Calculated properties

compound  symmetry  case  method  remark  N(E) within ~0.2 eV of EF [states/eV per atom]  spin polarization ratio near the Fermi energy [%]  largest local spin magnetic moment μ_spin [μB]
Y3MnAl3Ge2  No. 189  (10-10)-oriented surface, film thickness 11.9 Å  MS0  not the ground state  0.378  -48.07  3.082